First-principles data

At the r²SCAN+rVV10 level, MgInCl3 (Pnma) shows an In quadrupolar coupling magnitude of 52.3 MHz and a highest nuclear quadrupole resonance frequency of indium of 8.38 MHz.
According to r²SCAN+rVV10, Al2BiGaSe6 (C2/c, No. 15) has a Ga quadrupolar coupling magnitude of 14.0 MHz, a highest nuclear quadrupole resonance frequency of gallium of 7.38 MHz, an electric field gradient (EFG) V_zz at aluminum nuclei of -2.32 ×10²¹ V/m², a η of the EFG at Al of 0.31, an Al quadrupolar coupling magnitude of 8.23 MHz and a highest nuclear quadrupole resonance frequency of aluminum of 2.42 MHz.